{"compound": "one Zr atom on free-standing monolayer InSe with one Se vacancy in the upper face", "system": "where it lands from above", "method": "r²SCAN+rVV10", "q_Bader(Zr) [e]": 1.31, "Zr magnetic moment (Hirshfeld) [μB]": 0.00, "total spin magnetic moment [μB]": 0.0, "shortest Zr–Se interatomic distance [Å]": 2.70, "shortest Zr–In interatomic distance [Å]": 2.84}
{"compound": "freestanding MoSe2 monolayer with adsorbed O2", "system": "coverage 0.66 per nm², intact", "method": "r²SCAN+rVV10", "remark": "at best metastable, as a reacted form is lower in r2SCAN+rVV10", "nearest nonbonded approach of adsorbate O to surface Se [Å]": 3.59, "largest change in d(O–O) from the free to the adsorbed molecule [Å]": 0.001}
{"compound": "rhenium", "space_group": "P63/mmc", "system": "substrate-free layer, 1.19 nm thick, parallel to the (10-10) plane, 10 atomic layers, both faces Re-terminated and cut 0.80 Å above the next layer, 300 K, current along [1-210]", "method": "RPBE on rescaled r²SCAN geometries", "remark": "not checked against measurements", "ballistic conductance per unit width G/W [G₀/nm]": 17.2, "area-specific ballistic conductance G_bal/A [×10¹⁵ S/m²]": 1.10, "(G_bal/A)/(G_bal/A)_bulk": 1.00, "relative conductivity σ/σ_bulk (constant-τ approximation, same τ for both)": 0.830}
{"compound": "the aqueous cleavage of the Si-Ge bond of Si(GeH3)2(OH)-GeH3 (a cluster model of SiGe) by water (helped by NH3)", "system": "3 further explicit waters, etchant at 1 mol/L, direct path with no adduct", "method": "LC-ωPBE-D3(BJ)/SMD//B3LYP-D4", "remark": "this method missed its lab check", "G_rel of the reactant complex (RC) at 25 °C, with the infinitely separated reactants set to zero [kJ mol⁻¹]": 15.5, "TS1 Gibbs energy at 25 °C referenced to the separated reactants (silicon–oxygen bond formation, silicon–germanium bond cleavage and hydrogen transfer) [kJ mol⁻¹]": 60.3, "Gibbs free energy of the intermediate (bond cleaved, new group on the central atom) relative to the separated reactants at 25 °C [kJ mol⁻¹]": 35.1, "relative free energy of the second transition structure (H transfer) at 25 °C, with the sum of the isolated reactants set to zero [kJ mol⁻¹]": 41.0, "product-complex free energy at 25 °C, referenced to the free reactants [kJ mol⁻¹]": -58.8}
{"compound": "MgCl2-on-ZrS2 parallel bilayer in the intermediate stacking midway between AbC AbC and AbC BcA", "system": "sites lettered from the bottom, anions in capitals, strained to a common lattice", "method": "HSE06-D3(BJ) on r²SCAN+rVV10 geometries", "remark": "not checked against measurements", "potential step (top vacuum minus bottom vacuum) [mV]": 59.7}
{"compound": "the reaction Si3H8* → SiH3SiH2SiH2* + H* on Si-terminated C54-TiSi2(111) precovered with 4.4 CH3CH(CH3)O per nm²", "system": "1.36 nm² cell", "method": "RPBE//rev-vdW-DF2", "remark": "the layer has a lower arrangement that the search missed; the saddle has no imaginary mode on a rigid slab; the surface itself rearranges; counts from the reactant's rearranged layer; the top may be too high, as its layer is in a higher form than the reactant's; the search may have missed a lower arrangement of the layer; the barrier may be too low, as DFT didn't follow the whole path", "transition-state energy referenced to the vapour-phase reactant [eV]": 3.56}
{"compound": "zinc selenide", "system": "(V_Se + In_Zn) complex, charge +1, atom: Se with 3 Zn at 2.43 to 2.47 Å and 1 In at 2.84 Å, 2.8 Å from the defect", "method": "r²SCAN ΔSCF", "remark": "such values missed their lab check, which had only other elements", "Se 3d core-level shift relative to the perfect crystal [eV]": 0.05, "initial-state contribution to the Se 3d core-level shift relative to the perfect crystal [eV]": 0.14, "final-state relaxation contribution to the Se 3d BE shift from the perfect-lattice value [eV]": -0.09}
{"compound": "bare monoclinic HfO2(001)", "system": "F atom (bonded to Xe, and to Hf of the surface) of intact adsorbed XeF2, coverage 0.95 per nm²", "method": "r²SCAN ΔSCF on r²SCAN+rVV10 geometries", "remark": "not checked against measurements; the surface is metastable, as it has a lower form; at best metastable, as a reacted form is lower; less sure, as electrons probably drifted into a level that the hole pulls down", "F 1s BE shift (reference: F attached to Xe in XeF2 vapor) [eV]": -0.24, "final-state relaxation contribution to the F 1s chemical shift from fluorine bonded to xenon in the free XeF2 molecule [eV]": -1.68}
{"compound": "the reaction (CH3)2NNH2* → CH3N(CH2)NH2* + H* on Mo(110) precovered with 10.7 F per nm²", "system": "1.12 nm² cell", "method": "rev-vdW-DF2", "remark": "this method missed its lab check on clean surfaces' barriers; the layer rearranges into a higher form than its reference, and a lower one may exist; the layer has a lower arrangement that the search missed; the barrier may be too high, as the path starts above the reactants' lowest state", "barrier height from the adsorbed reactant to the transition state [eV]": 0.77}
{"compound": "α-cristobalite SiO2(101) with 4.9 single silanols per nm²", "system": "band of the O-H stretch of weakly hydrogen-bonded OH bonded to Si and Zn (one mode per cell) at the reacting site before the step Zn-O-H* + HfCl4 → Zn-O-HfCl3* + HCl (earlier: ZnMe2 binds at O-H and loses Me as CH4, then H2O replaces the grafted group's Me with OH, releasing CH4), 1.6 nm² cell", "method": "PBEsol", "remark": "such values missed their lab check in r2SCAN+rVV10", "harmonic normal-mode frequency [cm-1]": 3498}
{"compound": "abstraction MoCl4(g) + GeH3(g) → MoCl3(g) + GeH3Cl(g)", "method": "ωB97X-D3(BJ)", "activation entropy relative to infinitely separated reactants at 298 K and 1 bar, quartet path [J/(mol K)]": -156.0, "zero-point energy contribution to the activation enthalpy on the quartet path relative to isolated reactants [kJ mol⁻¹]": 10.4}
{"compound": "Ru2Al3", "space_group": "I4/mmm", "system": "In migration by the vacancy mechanism, on Ru's site, paired with a vacancy of Ru", "method": "RPBE on r²SCAN geometries", "remark": "not checked against measurements; an upper bound; activation energies built on it missed their lab check", "Em in the (001) plane [eV]": 3.08, "upper bound on the migration barrier for three-dimensional diffusion [eV]": 5.95, "highest saddle-point energy for solute jumps, relative to the most stable solute–vacancy pair [eV]": 2.09}
{"compound": "V_Al near the SiO2/Al0.25Ga0.75N interface on the polar faces of Al0.25Ga0.75N", "system": "5.8 Å into the Al0.25Ga0.75N from interface 1, the metal face, (0001), of Al0.25Ga0.75N against SiO2, at a site bonded to 4 N", "method": "r²SCAN", "remark": "one site in one model; one charge is only metastable; the defect moves or rebonds away from this site; not converged with the cell's size; an unsure charge correction; the same calculation in HSE06 missed its lab check", "Et − Ev (+4/+3), Al0.25Ga0.75N [eV]": -0.18}
{"compound": "TS for the homogeneous vapor-phase exchange of ligands that converts GeCl3CH3 and Al(CH3)3 into GeCl2(CH3)2 and Al(CH3)2Cl", "system": "singlet path", "method": "ωB97X-D3(BJ)", "bond-forming Al···Cl distance [Å]": 2.29, "Mayer bond order (MBO) of the Al–Cl bond being formed": 0.61}
{"compound": "gas-phase protolysis Sc(MeCp)3 + HI → Sc(MeCp)2I + MeCpH", "system": "MeCpH: 1-methylcyclopentadiene", "method": "r²SCAN-D4//ωB97X-D3(BJ)", "remark": "the same calculation in ωB97M-V missed its lab check on transition metals' reaction enthalpies", "enthalpy change of the reaction at 298 K [kJ mol⁻¹]": -100.6}
{"compound": "silicon", "space_group": "Fd-3m", "system": "interstitial Ta in the core of the full 60° dislocation, Burgers vector 1/2⟨110⟩, line along ⟨110⟩, glide plane (111), core structure: glide set, with a 5/7 ring and its core atoms paired along the line, one defect per 15.4 Å of line", "method": "dielectric-dependent r²SCAN hybrid on r²SCAN geometries", "remark": "the same calculation in r2SCAN missed its lab check", "segregation energy from the bulk (charge state 0) to the dislocation core (charge state +1), Fermi level at mid-gap, sign chosen so that positive means attraction [eV]": 0.83}
{"compound": "cubic Y2O3", "space_group": "Ia-3", "system": "Ti on Y's site, charge 0, spin 1/2, on the Y site with 6 O at a mean 2.28 Å, about S6 symmetry, nucleus: Ti with 6 O at 2.14 to 2.16 Å, part of the defect and with the most spin", "method": "DD-PBE0 on HSE06 geometries", "remark": "not checked against measurements", "e²qQ/h of ⁴⁷Ti [MHz]": -29.9}
{"compound": "HfZrO4", "space_group": "Pc", "system": "N on O's site next to Sr on Hf's site, polar orthorhombic phase, Hf and Zr in alternate (001) planes, charge 0, spin 1/2, on the O site with 2 Hf and 1 Zr at a mean 2.11 Å, about C1 symmetry, nucleus: Sr with 7 O at 2.34 to 2.93 Å and 1 N at 2.70 Å, part of the defect, 2.7 Å from the atom with the most spin", "method": "PBEsol on HSE06 geometries", "remark": "the isotropic part lacks core polarization", "isotropic HFC of ⁸⁷Sr [MHz]": 0.23, "axial part (A∥ − A_iso)/2 of the ⁸⁷Sr hyperfine interaction [MHz]": -0.28}
{"compound": "HfO2 on Ge(001)", "system": "Ge atom (bonded to 3 Ge at 2.51 to 2.61 Å; 0.0 Å from the defect's centre; 0.2 Å into the Ge from the interface) at a Ge dangling bond (backed by three Ge) (charge -1; 0.2 Å into the Ge from the interface) in a stack", "method": "HSE06 ΔSCF", "remark": "atoms' shifts narrowly missed their lab check; one small model of the interface", "Ge 2p BE shift vs. the same atom without the defect [eV]": -0.92}
{"compound": "RuTi", "space_group": "Pm-3m", "system": "Ca diffusing by the vacancy mechanism, on Ti's site, paired with a vacancy of Ti", "method": "optB86b-vdW on r²SCAN geometries", "remark": "not checked against measurements; may not be converged with the cell's size", "vacancy–solute binding energy, positive for attraction [eV]": -0.12}
{"compound": "amorphous gallium-zinc oxide (1:1 Ga:Zn)", "system": "O atom (bonded to 1 Ga and 3 Zn; 3.99 Å from the defect) at an O vacancy holding one H (charge -1; as H on metal; the missing O was bonded to 1 Ga and 2 Zn; nearest metals Zn at 1.5 Å, Zn at 2.1 Å, Ga at 2.7 Å, Ga at 2.9 Å and Ga at 3.4 Å)", "method": "HSE06 on r²SCAN geometries", "remark": "such values missed their lab check; a learned potential made the glass; metals trap two of the electrons", "C_Q(¹⁷O) [MHz]": 4.24}
{"compound": "gaseous BH(OEt)", "system": "name: ethoxohydridoboron", "method": "G0W0@ωB97X-D3(BJ)//ωB97X-D3(BJ)", "remark": "not checked against measurements", "vertical ionization energy from occupied level 7 (counted from the HOMO, degenerate levels as one) [eV]": 14.3, "vertical ionization energy from occupied level 8 (counted from the HOMO, degenerate levels as one) [eV]": 14.5, "vertical ionization energy from occupied level 9 (counted from the HOMO, degenerate levels as one) [eV]": 14.8, "vertical ionization energy from occupied level 10 (counted from the HOMO, degenerate levels as one) [eV]": 15.5, "vertical ionization energy from occupied level 11 (counted from the HOMO, degenerate levels as one) [eV]": 16.9, "vertical ionization energy from occupied level 12 (counted from the HOMO, degenerate levels as one) [eV]": 18.3}
{"compound": "beta-gallium oxide", "system": "(V_O + C_O) complex, on the O site with 3 Ga neighbours at a mean 1.91 Å and the O site with 4 Ga neighbours at a mean 2.01 Å, net spin 0 μB at charge 0 and 1 μB at charge -1", "method": "r²SCAN", "remark": "one charge is never the lowest (negative U); from an extrapolated curve; such values missed their lab check", "relaxation energy in charge state -1, from the equilibrium geometry of charge state 0 [eV]": 2.94}
{"compound": "pristine Ta(110)", "system": "ordered monolayer of the phosphonic acid C10H6F17O3P (R-PO(OH)2 → RPO3* + H2, R = 1H,1H,2H,2H-perfluorodecyl), 2.61 molecules per nm², 1 per cell", "method": "optB88-vdW on rev-vdW-DF2 geometries", "remark": "not checked against measurements", "monolayer formation energy per molecule from the uncoated substrate and the vapor (negative values favorable) [eV]": -5.06}
{"compound": "Al(CH3)2Cl(ads) → Al(CH3)2(ads) + Cl(ads) on Al3Ta(110) (Al termination, I precoverage 5.7 nm⁻²)", "system": "1.4 nm² cell", "method": "rev-vdW-DF2", "remark": "this method missed its lab check on clean surfaces' barriers; the layer rearranges into a higher form than its reference, and a lower one may exist", "barrier height from the adsorbed reactant to the transition state [eV]": 0.63}
{"compound": "an extra K atom in amorphous Ni55W45", "system": "relaxed from the largest voids, mean over sites", "method": "r²SCAN", "remark": "not checked against measurements; a learned potential made the glass; other atoms move most in some hops", "E_sol at the saddle point of the easiest hop, referenced to bulk K [eV]": 7.56}
{"compound": "amorphous oxide with a metal composition of In:Ga:Zn = 4:1:1", "system": "O atom (bonded to 3 In and 1 Ga; 3.10 Å from the defect) at an O vacancy holding one H (charge +1; as H on metal; the missing O was bonded to 3 In and 1 Zn; nearest metals In at 2.2 Å, In at 2.3 Å, Zn at 2.5 Å, In at 2.6 Å and Ga at 3.3 Å)", "method": "HSE06 on r²SCAN geometries", "remark": "such values missed their lab check; a learned potential made the glass", "C_Q(¹⁷O) [MHz]": 3.35}
{"compound": "In2O3(111) (bixbyite, Ia-3, fluorinated surface, 10.1 F/nm²)", "system": "etch step HF(g) → F (on 1 In) + H (on 1 O) (HF splitting its H-F bond, starting over In and O), 1.78 nm² cell", "method": "transition-state theory on r²SCAN+rVV10", "remark": "not checked against measurements; a higher saddle may lie on the way; the surface has many forms, and lower ones may exist", "log10 of the rate coefficient in s⁻¹ for crossing the activation barrier from the adsorbed state, 25 °C": 2.8, "log10 of the rate coefficient in s⁻¹ for crossing the activation barrier from the adsorbed state, 250 °C": 7.2, "log10 of the rate coefficient in s⁻¹ for crossing the activation barrier from the adsorbed state, 600 °C": 9.5}
{"compound": "the reaction MoF6* → MoF5* + F* on Si-terminated tetragonal MoSi2(112) precovered with 4.8 I per nm²", "system": "1.24 nm² cell", "method": "rev-vdW-DF2", "remark": "this method missed its lab check on clean surfaces' barriers; the surface itself rearranges; the layer rearranges into a higher form than its reference, and a lower one may exist; a ligand has nearly left the adsorbed molecule", "barrier height from the adsorbed reactant to the transition state [eV]": 0.25}
{"compound": "NbSi2", "space_group": "P6222", "system": "interstitial H, under 1 bar of H2, if no compound forms", "method": "r²SCAN", "remark": "not checked against measurements", "common logarithm of the equilibrium H-to-host atom ratio in solid solution at 100 °C": -14.4, "common logarithm of the equilibrium H-to-host atom ratio in solid solution at 400 °C": -9.6, "common logarithm of the equilibrium H-to-host atom ratio in solid solution at 800 °C": -7.4}
{"compound": "orthorhombic Hf0.5Zr0.5O2 between TiN(111) electrodes with 5.6 more O per nm²", "system": "Ti atom (bonded to 3 N at 2.08 to 2.09 Å and 2 O at 2.17 to 2.28 Å; 3.3 Å from the defect's centre; in the electrode's outer plane that the polarization points towards) at H on O's site (1.9 Å into the orthorhombic Hf0.5Zr0.5O2 from the electrode's outer plane that the polarization points towards) in a stack", "method": "PBEsol ΔSCF on r²SCAN geometries", "remark": "atoms' shifts narrowly missed their lab check; one small model of the interface; the oxide has a head-to-head domain wall", "Fermi-level-referenced Ti 2p3/2 binding energy (calibrated with one measured line) [eV]": 455.17, "Ti 2p binding energy shift with respect to the average peak position within the electrode without the defect [eV]": -0.43, "initial-state component of the Ti 2p binding-energy shift, referenced to the average peak position inside the electrode in the defect-free structure [eV]": -0.28, "total minus initial-state Ti 2p core-level shift, both measured from the mean line inside the electrode in the defect-free model [eV]": -0.15}
{"compound": "aluminum nitride", "system": "(Zr_Al + Y_Al) complex, charge -1, spin 1, about Cs symmetry, nucleus: Al with 4 N at 1.86 to 1.89 Å, 2.91 Å from the atom with the most spin, mean of 2 alike", "method": "HSE06", "remark": "sensitive to the k-mesh; the isotropic part lacks core polarization", "isotropic hyperfine parameter a for ²⁷Al [MHz]": 2.22, "b(²⁷Al) = (A∥ − A_iso)/2 [MHz]": 0.94}